amorphous SiO2 with 4.1 OH/nm², band of the Si-O stretch of OH bonded to Si (mixed with the motion of the slab's own bonds; the lower in wavenumber of 2 such; one mode per cell) at the reacting site before the step O-H* + SiHCl3 → O-SiHCl2* + HCl, computational cell 1.5 nm² in area | r2SCAN+rVV10 (remark: not checked against measurements; one small patch, and a learned potential made the glass; less sure, as it couples to atoms that were held) | infrared intensity I⊥ (per cell, field perpendicular to the surface plane): 10 km/mol
Y2O3 in non-crystalline form, reaction Y-O + H2O → Y-OH + H-O of one molecule with one Y-O bond, lowest among the bonds of this kind examined | r2SCAN on r2SCAN+rVV10 geometries (remark: the same calculation in r2SCAN+rVV10 missed its lab check on reaction energies; a learned potential made the glass; the search is unsure in glasses with a metal; the attacked bond doesn't fully break) | reaction energy ΔE referenced to the isolated molecule and the bare glass, negative if favorable: -1.33 eV
α-aluminum(III) oxide, Zr–H defect pair (Zr_{Al}–H_{i}), charge 0, C3 symmetry, atom: the defect's H, with 1 Zr, 1 Al and 3 O as neighbours | DFT (r2SCAN) | highest local vibrational mode (LVM) frequency with only this atom allowed to move: 2292 1/cm | single-atom vibrational frequency along the axis of intermediate stiffness with all other atoms frozen: 1175 1/cm | Einstein wavenumber along the softest principal axis (all other atoms fixed): 1171 1/cm
clean TiN(100), inhibitor layer of pyrrole (bound by pyrrole → C4H4N* + ½ H2), 1.78 nm² of surface per supercell | r2SCAN+rVV10 (remark: this method missed its lab check on layers' densities and losses) | θ_sat, until sites run out or further molecules gain over 0.7 eV less than the first: 3.9 molecules per nm²